| Crystal | Symmetry | System | Functional | Remark | Result |
|---|---|---|---|---|---|
| amorphous SiO2 with 4.1 OH per nm² | - | band of the bend of OH bonded to Si (mixed with the Si-O stretch of OH bonded to Si; the lower in wavenumber of 2 such; 3 modes per cell) at the reacting site after the step O-H* + HfCl4 → O-HfCl3* + HCl, 1.5 nm² cell | GGA-PBEsol | not checked against measurements; one small patch, and a learned potential made the glass; the product may have lower forms | infrared intensity (per cell, field normal to the surface) 29 km/mol |
| Ni2Al3 | P-3m1 | D513 structure, in tension along [0001], other stresses relaxed | r²SCAN | - | true tensile stress (at 15% tensile strain) 22.7 GPa; true tensile stress (at 17.5% tensile strain) 23.8 GPa; true tensile stress (at 20% tensile strain) 24.4 GPa; true tensile stress (at 22.5% tensile strain) 24.5 GPa; true tensile stress (at 25% tensile strain) 24.0 GPa |
| (001)-oriented polar orthorhombic Hf0.5Zr0.5O2 (space group Pca2_1) between short-circuited (110)-oriented tantalum electrodes | - | 8 cation planes thick, ordered alloy, bcc Ta strained to fit the film, abrupt single-domain model, polarization counted from cubic fluorite, polarized from bottom to top, with one O moved from the film's outermost layer into the electrode at the top interface, one per 79 Å², neutral cell, planes counted from the interface that the polarization points away from | r2SCAN+rVV10 | not checked against measurements | defect-induced band shift relative to the Fermi level in cation plane 7 -0.09 eV; defect-induced band shift relative to the Fermi level in cation plane 8 0.07 eV |
| gas-phase reaction Hf(MeCp)2(CH3)2 + Si(NH2)4 → Hf(MeCp)(CH3)2(NH2) + Si(NH2)3(cyclo[C(CH3)CHCHCHCH]) | - | second reactant: a molecular model of an amino group; surface modeled: silicon nitride | ωB97M-V//ωB97X-D3(BJ) | another of the model's groups binds in the highest saddle, which may lie too low | Eckart tunneling factor at the highest transition state (100 °C) 1; Eckart tunneling factor at the highest transition state (200 °C) 1; Eckart tunneling factor at the highest transition state (300 °C) 1; Eckart tunneling factor at the highest transition state (400 °C) 1 |
| reaction SiH3N(CH3)2* → N(CH3)2* + SiH3* on Ni-terminated δ-Ni2Si(100) (axes b < a < c) precovered with 3.8 N(CH3)2 per nm² | - | 1.05 nm² cell | harmonic transition-state theory on optB88-vdW//rev-vdW-DF2 | the same calculation in rev-vdW-DF2 missed its lab check on clean surfaces' barriers; the surface itself rearranges; the layer rearranges into a higher form than its reference, and a lower one may exist; the barrier may be too high, as the path starts above the reactants' lowest state; may be too fast, as any rise to the separated fragments isn't counted | log10 of the forward rate constant in s⁻¹ (200 °C) -11.0; log10 of the forward rate constant in s⁻¹ (300 °C) -7.1; log10 of the forward rate constant in s⁻¹ (400 °C) -4.4 |
| reaction Ni(tmeda)Cl* → NiCl* + tmeda* on Al-terminated NiAl(100) | - | tmeda: tetramethylethylenediamine | harmonic transition-state theory on RPBE//rev-vdW-DF2 | no saddle was found on the path | log10 of the forward rate constant in s⁻¹ (200 °C) 9.4; log10 of the forward rate constant in s⁻¹ (300 °C) 10.3; log10 of the forward rate constant in s⁻¹ (400 °C) 10.9; log10 of the backward rate constant in s⁻¹ (300 °C, per site at unit coverages) 11.6 |
| hydroxylated α-Al2O3(0001), with 15.3 bridging OH per nm² | - | O atom (in C4H10AlO4; bonded to C and Al; accepting 2 H bonds from O) of the adsorbed product of the step O-AlMe(OiPr)* + O3 → O-AlMe(OCMe2-OOOH)* (earlier: AlMe2(OiPr) monomer binds at O-H and loses Me as CH4), coverage 0.73 per nm² | r2SCAN+rVV10 | the product may have lower forms | bond length O-C 1.38 Å; bond length O-Al 1.84 Å; shortest hydrogen-bond length from H to its acceptor (accepted from O) 1.74 Å; height above the adsorbate-free surface's top heavy atom 2.1 Å |
| anatase TiO2 | I41/amd | Ni on Ti's site, charge 0, atom: Ti with 6 O at 1.91 to 2.01 Å, 3.0 Å from the defect | PBEsol ΔSCF on r2SCAN geometries | such values missed their lab check, which had only other elements; metastable, as the same atoms form a lower defect | core-level Ti 2p binding-energy shift (relative to the perfect crystal) -0.10 eV |
| RuAl | Pm-3m | cleavage through a sheet of Si on Ru sites in the (110) plane, 1.99 Si per nm² or 1 per 4 primitive cells of the plane, neutral cell, cut between atomic planes 2.11 Å apart, with Ru and Al outermost on both sides, with Si on the relaxed surface after cleaving | r²SCAN | r2SCAN probably overstates the clean faces' magnetism | Bader charge of Si -0.78 e; shortest Si-Al distance 2.627 Å; height of Si above the outermost host atom -0.12 Å; magnetic moment of Si 0.00 μB |
| W | Im-3m | Nb migration by the vacancy mechanism, path: the lowest for long-range travel, on W's site, paired with a vacancy of W | GGA-PBEsol | this method missed its lab check | migration barrier at a hydrostatic volume change of -1.5% 1.719 eV; migration barrier at a hydrostatic volume change of +1.5% 1.681 eV; migration barrier at -2% biaxial strain in the (110) plane in the most favourable orientation 1.605 eV; migration barrier at +2% biaxial strain in the (110) plane in the most favourable orientation 1.577 eV; migration barrier at -1% strain under uniaxial stress along [100] in the most favourable orientation 1.696 eV; migration barrier at +1% strain under uniaxial stress along [100] in the most favourable orientation 1.687 eV |
| (2×1)-reconstructed Si(100) surface with each dimer atom capped by one Br | - | C atom (in CH3AlCl; bonded to 3 H and Al) of reacted AlMe2Cl (split into CH3AlBrCl (with Br from the slab, with no bond to the surface) and CH3 (on Si)), coverage 0.85 per nm² | HSE06 ΔSCF on r2SCAN+rVV10 geometries | its lab check passed, but had no case like this; other products may be lower | core-level C 1s binding energy (from the vacuum level of the adsorbate-free surface, calibrated to one measured line) 288.43 eV |
| the reaction MoCp2Cl2* → Mo(cyclo[CCHCHCHCH])CpCl2* + H* on Mo(110) precovered with 11.4 O per nm² | - | 1.75 nm² cell | harmonic transition-state theory on RPBE//rev-vdW-DF2 | the layer has a lower arrangement that the search missed; the layer rearranges into a higher form than its reference, and a lower one may exist; any barrier to entering the layer is left out; may be too fast, as any rise to the separated fragments isn't counted | log10 of the reaction probability per collision from the gas (300 °C, if the layer doesn't block it) -13.8 |
| F⁻-mediated scission, with NH4⁺ present, of the Ge-Ge σ bond in Ge(GeH3)3-GeH3 in water (cluster model of germanium) | - | 3 further explicit waters, etchant at 1 mol/L, its parts already together, direct path with no adduct | ωB97M-V/C-PCM//B3LYP-D4 | this method missed its lab check; the change with temperature is unreliable; ωB97M-V's barriers for Ge and SiGe are far above those from measured etch rates | log10 of the Eyring rate per bond in s⁻¹ (80 °C, 1 mol/L of preassociated etchant) -14.5 |
| In-centred dangling bond with As₂O₂ back-bonding near the In-terminated InAs(001)/Al2O3 interface | - | 1.0 Å into the InAs from interface 1, the upper cation-terminated (001) face of InAs against Al2O3, total charge 0, reaction: In• + HF → In-F + H | r2SCAN + transition-state theory with a kT/h prefactor | one path at one site in one model; the released atom ends up bonded, not free; an end point may not be fully relaxed; may include a change elsewhere in the stack; a carrier stays in the bands, so the reacting atoms have another charge; not checked against measurements | log10 of the zero-point-corrected reverse rate per second (at 125 °C) 9.5; log10 of the zero-point-corrected reverse rate per second (at 400 °C) 11.1 |
| orthorhombic nickel monosilicide | Pnma | Ir impurity, rich limits set by the pure elements or spontaneous vacancies, ignoring other compounds | r²SCAN | not checked against measurements | equilibrium activation energy of diffusion as an interstitial, from its most stable site (Ni-rich) 4.01 eV; equilibrium activation energy of diffusion as an interstitial, from its most stable site (Si-rich) 4.95 eV |
| strontium- and germanium-codoped wurtzite GaN, with 4.17% and 4.17% of cation sites occupied, respectively | - | stress-free, one quasi-random Ga44Sr2Ge2N48 cell | r2SCAN+rVV10 | the same calculation in HSE06 missed its lab check | calculated band gap (counting any defect levels) 1.91 eV |
| the transition state for diffusion of S into the Si-terminated MnP-type RhSi(011) surface | - | axes b < a < c, 1.3 S atoms/nm², between its most stable site on the surface and that up to 2.15 Å deep | rev-vdW-DF2 | the saddle leads to a state with a displaced host atom | height of S above the clean surface's top atoms -2.03 Å; distance from S to the nearest Si 2.11 Å; distance from S to the nearest Rh 2.24 Å; Bader charge of S -0.79 e |
| a free-standing (112) film of 7 cation layers cut from tetragonal (P42/nmc) HfO2 | - | indexed on a 3.6 × 3.6 × 5.2 Å cell, bare | r2SCAN+rVV10 | not checked against measurements | mean bond length in cation layer 1 (counted from the surface, mean of both faces) 2.064 Å; mean bond length in cation layer 2 (counted from the surface, mean of both faces) 2.083 Å; mean bond length in cation layer 3 (counted from the surface, mean of both faces) 2.125 Å; mean bond length in cation layer 4 (counted from the surface, mean of both faces) 2.119 Å |
| hexagonal aluminium nitride | P63mc | V substituting for Al at an a-type threading edge dislocation (TED), Burgers vector 1/3⟨11-20⟩, line along [0001], glide plane (1-100), core structure: 4 ring, one defect per 10.0 Å of line | r²SCAN | this method missed its lab check in Si; the clean core has a lower form, which was corrected for | binding energy to the dislocation (positive if they attract, Fermi level 0.56 eV above the valence band) 1.18 eV; binding energy to the dislocation (positive if they attract, Fermi level 3.09 eV above the valence band) 1.61 eV |
| elementary step SiH3CH3* → CH3* + SiH3* on the Si-terminated tetragonal MoSi2(112) slab bearing 19.4 Mo per nm² | - | 1.24 nm² cell | RPBE//rev-vdW-DF2 | not checked against measurements; an adsorbed state may be short-lived; it may split as it lands; the surface itself rearranges; the layer rearranges into a lower form than its reference | reaction energy (each species adsorbed separately) -1.02 eV |
| arsenic dangling bond with three Ga neighbours plus an added F atom, near the interface of a HfO2 on GaAs(110) stack | - | 1.1 Å into the GaAs from interface 2, the lower (110) face of GaAs against HfO2 | r²SCAN | one site in one model; one charge is only metastable; a lower structure may be missing; the passivant also bonds to other atoms; the passivant doesn't stay bonded at the defect; the defect moves or rebonds away from this site; a nearby site is lower; a lower state of another sort isn't counted; its depth differs with its charge; the same calculation in HSE06 missed its lab check | transition level above valence band of GaAs (0/-1) -1.87 eV |
| gaseous Mo(NMe2)2 | - | name: bis(dimethylamido)molybdenum | binary-encounter-Bethe (BEB) theory on G0W0 levels//ωB97X-D3(BJ) | not checked against measurements | electron-impact ionization rate coefficient (Maxwellian electrons, kT = 2 eV) 1.8e-15 m³/s; electron-impact ionization rate coefficient (Maxwellian electrons, kT = 3 eV) 9.9e-15 m³/s; electron-impact ionization rate coefficient (Maxwellian electrons, kT = 5 eV) 4.7e-14 m³/s; electron-impact ionization rate coefficient (Maxwellian electrons, kT = 10 eV) 2e-13 m³/s |
| a Si dangling bond (backed by three O) near the interface of SiO2 on Si0.75Ge0.25(001) strained to Si | - | 3.6 Å into the amorphous SiO2 from interface 2, total charge 0, reaction: Si-H + NH3 → Si-NH2 + H2 | r²SCAN | one path at one site in one model; the reactants have a lower arrangement; not checked against measurements | energy of the initial state relative to the neutral passivated site alone and NH3 in the gas -0.01 eV |
| gallium mononitride | - | Li_Ga–Zn_Ga, net spin 2 μB at charge -1 and 1 μB at charge -2 | HSE | the pair isn't bound at some charges | mass-weighted displacement ΔQ between the charge states (-1/-2) 1.80 amu^½ Å; largest displacement of an atom between the charge states (-1/-2) 0.18 Å |
| La,Sc-codoped polar orthorhombic (Pca2_1) ZrO2 with La on 6.25% and Sc on 6.25% of the cation sites and compensating vacancies on 3.12% of the O sites | - | stress-free, one quasi-random Zr28La2Sc2O62 cell, uniform polarization reversal with oxygen crossing the cation planes, through Pbcm | DFT-LDA | the same calculation in r2SCAN+rVV10 missed its lab check; a more distorted form of the stress-free polar phase is lower; real films switch at far lower fields | intrinsic coercive field from the path's steepest slope (forward) 15.7 MV/cm; intrinsic coercive field from the path's steepest slope (backward) 20.5 MV/cm |
| gaseous SiF3Br | - | name: bromotrifluorosilane | G0W0@ωB97X-D3(BJ)//ωB97X-D3(BJ) | - | binding energy of occupied level 7 (counted from the highest, with levels of like energy grouped) 18.8 eV |
| elementary step CH3CH2C* → CH3CHC* + H* on the Al/Cu-terminated η2-CuAl(001) surface, with cell axes ordered b < c < a | - | - | RPBE//rev-vdW-DF2 | not checked against measurements | reaction energy (each species adsorbed separately) 0.27 eV |
| Al | Fm-3m | solute Cu on the (111) surface, unreconstructed, with the B step (close-packed, with a triangular microfacet), on the vicinal (332) surface with terraces 13.1 Å wide, one Cu per 8.5 Å of step, with Cu as an adatom on the terrace, in an fcc hollow | GGA-PBEsol | not checked against measurements; on a coarse k-mesh | energy above its best site as an adatom on the terrace 0.00 eV |
| ordered Hf0.5Zr0.5O2 | Pc | Ag_Hf, polar orthorhombic phase, Hf and Zr in alternate (001) planes, charge +1, spin 1, about C1 symmetry, nucleus: O with 2 Zr at 2.10 to 2.11 Å, 1 O at 2.19 Å and 1 Hf at 2.67 Å, 4.67 Å from the atom with the most spin | DD-PBE0 on HSE06 geometries | a lower, rearranged state exists | isotropic ¹⁷O hyperfine coupling a -20.8 MHz; axial ¹⁷O hyperfine coupling b (A∥ = a + 2b) -45.2 MHz; quadrupole coupling eQVzz/h of ¹⁷O -9.67 MHz; net spin on the atom (in its Voronoi cell) 0.563 electrons |
| an O vacancy near the interface of HfO2/SiO2 on Si0.75Ge0.25(001) strained to Si | - | 0.3 Å into the Si0.75Ge0.25 from interface 1, the upper (001) face of Si0.75Ge0.25 against SiO2, total charge 0, reaction: Si-Si + H2 → Si-H + H-Si | HISS | one path at one site in one model; not checked against measurements | energy of the initial state relative to the neutral site alone and H2 in the gas -0.24 eV; energy of the transition state relative to the neutral site alone and H2 in the gas 2.31 eV; energy of the final state relative to the neutral site alone and H2 in the gas 0.45 eV |
| excess carbon atom in a-Ir45Ta55 | - | in one cell, at the most stable site, with nearby atoms Ta 2.09, Ta 2.11, Ta 2.16, Ta 2.20, Ta 2.27, Ta 2.34 Å away, without zero-point energy | RPBE on rescaled r2SCAN geometries | not checked against measurements; a learned potential made the glass | solution energy at the most stable site (per atom, from diamond) -0.85 eV |
| amorphous gallium zinc oxide with an atomic Ga:Zn ratio of 1:2 | - | Zn atom (bonded to 5 O at 1.95 to 2.37 Å), defect-free, quenched sample 5 | r²SCAN | such values missed their lab check; a learned potential made the glass | quadrupole coupling C_Q of ⁶⁷Zn 34.1 MHz; field-gradient asymmetry η 0.61 |